Computed values

orthorhombic CrPd3As2 (Ibam, No. 72) by PBEsol → net moment 0.31 μB/atom
cubic TbTe (terbium monotelluride) (Fm-3m, No. 225), (110)-plane biaxial strain: -2% by PBEsol (remark: doubtful: the cells may be in different spin or electronic states, so their differences needn't come from the stated change) → net moment 2.80 μB/atom
Fe7Pt (Cmmm) by WC → net moment 2.13 μB/atom
cubic NbRuCoIr (F-43m, No. 216) by HSE06 → net moment 0.81 μB/atom
Cu2CrI6 (R3) by HSE06 → net moment 0.32 μB/atom
tetragonal Co4Al3Si (P4/mmm, No. 123), external pressure of 2.5 GPa by r2SCAN → net moment 0.20 μB/atom
monoclinic MnRuBr6 (C2/m, No. 12), (010)-plane biaxial strain: -1.6% by LDA → net moment 0.73 μB/atom
trigonal SnV3S5Te3 (P3m1, No. 156) by rev-vdW-DF2 → net moment 0.19 μB/atom
hexagonal Gd3YCd12 (P-6m2, No. 187) by PBEsol → net moment 1.37 μB/atom
monoclinic C4H16Cl4FeN2 (P2_1/c, No. 14), external pressure of 1.5 GPa by r2SCAN+D3(BJ) → net moment 0.15 μB/atom
trigonal Rb2LiMnH6 (P-3m1, No. 164) by CAM-B3LYP → net moment 0.20 μB/atom
trigonal WMoCo (P3m1, No. 156) by optB88-vdW+SOC → net moment 0.32 μB/atom